Calculations on an In atom (bonded to 5 O; 3.66 Å from the defect) at an O vacancy holding one H (charge -1; as H on metal; the missing O was bonded to 2 In and 1 Zn; nearest metals Zn at 1.8 Å, In at 2.3 Å, In at 2.3 Å, Ga at 3.2 Å and Ga at 3.7 Å) in low-density non-crystalline InGaZnO4 (mass density 4.75 g/cm³) with HSE06 on r2SCAN geometries (remark: such values missed their lab check, which had only other elements; a learned potential made the glass; metals trap two of the electrons, and in HSE06 such forms are almost never as stable as charge +1) yield a ¹¹⁵In quadrupolar coupling constant C_Q of -170 MHz.